Calculated properties

With PBEsol, we obtain for MgV2P2O10 (C2/m, #12) (+2% uniaxial strain along [010]) a volume of 12 Å^3/atom.
With PBEsol, we obtain for Au3AsS4 (Pmn21, #31) a volume of 24 Å^3/atom.